Calculated properties

formula & space group & expt. & theory & computed band gap [eV] \\
\hline
ordered Sc0.5In0.5N & No. 166 & - & hybrid DFT (HSE06) & 3.1 \\
HgTe & F-43m & band gap 0.0 eV (300 K) & HSEsol & 0.0 \\